Computed values

crystal, symmetry, theory, result
trigonal Y3RhCu2, #164, r²SCAN, absorptive part of the interband relative permittivity at 3 eV 8.4; absorptive part of the interband relative permittivity at 5 eV 11
BaCu2GaSn, P4/nmm, r²SCAN, absorptive part of the interband relative permittivity at 3 eV 8.2; absorptive part of the interband relative permittivity at 5 eV 5.4
tetragonal Y2Ag2In, #127, r²SCAN, absorptive part of the interband relative permittivity at 0.5 eV 46; absorptive part of the interband relative permittivity at 0.75 eV 30; absorptive part of the interband relative permittivity at 1 eV 31; absorptive part of the interband relative permittivity at 1.25 eV 25; absorptive part of the interband relative permittivity at 1.5 eV 16; absorptive part of the interband relative permittivity at 2 eV 14
SrRh3Cu2, P6/mmm, r²SCAN, absorptive part of the interband relative permittivity at 3 eV 10; absorptive part of the interband relative permittivity at 5 eV 5.3
tetragonal MnZn2, #141, r²SCAN, absorptive part of the interband relative permittivity at 3 eV 12; absorptive part of the interband relative permittivity at 5 eV 8.7
monoclinic Mg2RhIr, #8, r²SCAN, absorptive part of the interband relative permittivity at 0.5 eV 25; absorptive part of the interband relative permittivity at 0.75 eV 24; absorptive part of the interband relative permittivity at 1 eV 23; absorptive part of the interband relative permittivity at 1.25 eV 23; absorptive part of the interband relative permittivity at 1.5 eV 28; absorptive part of the interband relative permittivity at 2 eV 27
RuRh3In4, P4/mmm, r²SCAN, absorptive part of the interband relative permittivity at 0.5 eV 36; absorptive part of the interband relative permittivity at 0.75 eV 28; absorptive part of the interband relative permittivity at 1 eV 26; absorptive part of the interband relative permittivity at 1.25 eV 24; absorptive part of the interband relative permittivity at 1.5 eV 19; absorptive part of the interband relative permittivity at 2 eV 16
orthorhombic SrNiP2, #63, r²SCAN, absorptive part of the interband relative permittivity at 0.5 eV 75; absorptive part of the interband relative permittivity at 0.75 eV 39; absorptive part of the interband relative permittivity at 1 eV 20; absorptive part of the interband relative permittivity at 1.25 eV 14; absorptive part of the interband relative permittivity at 1.5 eV 12; absorptive part of the interband relative permittivity at 2 eV 11
monoclinic La3Pt4Zn7, #12, r²SCAN, absorptive part of the interband relative permittivity at 0.5 eV 100; absorptive part of the interband relative permittivity at 0.75 eV 58; absorptive part of the interband relative permittivity at 1 eV 41; absorptive part of the interband relative permittivity at 1.25 eV 31; absorptive part of the interband relative permittivity at 1.5 eV 25; absorptive part of the interband relative permittivity at 2 eV 18
rhombohedral Mg4TiNb3N8, #166, r²SCAN, absorptive part of the interband relative permittivity at 0.5 eV 5.5; absorptive part of the interband relative permittivity at 0.75 eV 1.1; absorptive part of the interband relative permittivity at 1 eV 0.38; absorptive part of the interband relative permittivity at 1.25 eV 0.23; absorptive part of the interband relative permittivity at 1.5 eV 0.29; absorptive part of the interband relative permittivity at 2 eV 0.56
orthorhombic TiTa4W3, #47, r²SCAN, absorptive part of the interband relative permittivity at 3 eV 17; absorptive part of the interband relative permittivity at 5 eV 20
monoclinic AgPdSe4, #10, r²SCAN, absorptive part of the interband relative permittivity at 3 eV 10; absorptive part of the interband relative permittivity at 5 eV 3.6
monoclinic Eu2Os3B5, #5, r²SCAN, absorptive part of the interband relative permittivity at 0.5 eV 42; absorptive part of the interband relative permittivity at 0.75 eV 23; absorptive part of the interband relative permittivity at 1 eV 19; absorptive part of the interband relative permittivity at 1.25 eV 15; absorptive part of the interband relative permittivity at 1.5 eV 15; absorptive part of the interband relative permittivity at 2 eV 14
orthorhombic La2Pt5Zn3, #72, r²SCAN, absorptive part of the interband relative permittivity at 3 eV 13; absorptive part of the interband relative permittivity at 5 eV 6.5
monoclinic TiTaW3, #8, r²SCAN, absorptive part of the interband relative permittivity at 0.5 eV 140; absorptive part of the interband relative permittivity at 0.75 eV 71; absorptive part of the interband relative permittivity at 1 eV 40; absorptive part of the interband relative permittivity at 1.25 eV 26; absorptive part of the interband relative permittivity at 1.5 eV 24; absorptive part of the interband relative permittivity at 2 eV 23
Y2MgRh4Sn3, P-4m2, r²SCAN, absorptive part of the interband relative permittivity at 3 eV 9.6; absorptive part of the interband relative permittivity at 5 eV 6.5